compound, system, method, remark, maximum Gibbs energy rise from the reactants or any minimum to a later transition state at 25 °C [kJ mol⁻¹], log10 of the Eyring rate constant per bond (s⁻¹) at 25 °C and 1 M etchant
"F⁻ attack cleaving the Si-O bond of SiH(CH3)2-OSiH3, a cluster model of a silylated oxide or low-k film, in water", "3 additional explicit H₂O, etchant at 1 mol L⁻¹, associative reaction path", PBE0-D3(BJ)/SMD//B3LYP-D4, this method missed its lab check, 71.8, 0.2